Calculated properties

Crystal & Space group & Case & Theory & Remark & Result \\
\hline
Ba1 O6 Sr1 Ti1 Zr1 & Pmm2 & under uniaxial strain of -1.6% in the [001] direction & PET-OMAD-S+D3(BJ) (machine-learned potential) & - & E(ε) − E(0) 2.492 meV/atom; axial stress under uniaxial loading (tensile positive) -4.019 GPa \\
In1 Sb1 Se1 Te2 & - & isolated sheet, constrained to the BiSbSeTe₂ lattice & HSE06@PBE & doubtful & ionization potential (IP) 5.32 eV \\
As1 Li1 Se2 & C2/m & - & PBE+D2 & doubtful: the gap is so narrow that the bands may be inverted & harmonic average of the effective mass of holes over crystal directions 0.148 m_e \\
O5 V2 & - & isolated sheet, uniaxial strain of -1.5% parallel to the shortest primitive vector & r2SCAN meta-GGA & - & computed direct gap Eg,dir 2.792 eV \\